First-principles data

Q: What does r²SCAN with spin-orbit coupling give for ZrPtSe₂S₂ (R3̄m)?
A: The spin splitting at the valence edge in r2SCAN is 0.000 meV, the Rashba coefficient of the valence edge in r2SCAN is 0.00 eV Å, the spin splitting at the conduction edge in r2SCAN is 0.000 meV, the Rashba coefficient of the conduction edge in r2SCAN is 0.00 eV Å and the valley splitting of the valence edge in r2SCAN is 0.000 meV.

Q: What does r²SCAN with spin-orbit coupling give for CsICl (I4/mmm)?
A: The spin splitting at the valence edge in r2SCAN is 0.000 meV, the Rashba coefficient of the valence edge in r2SCAN is 0.00 eV Å, the spin splitting at the conduction edge in r2SCAN is 0.000 meV, the Rashba coefficient of the conduction edge in r2SCAN is 0.00 eV Å and the valley splitting of the valence edge in r2SCAN is 0.000 meV.